DFT results

SrHOI (P6$_{3}$mc, #186), -3% (0001) biaxial strain, out-of-plane dimension fixed; N12-SX; calculated E$_{g}$ (direct) 4.722 eV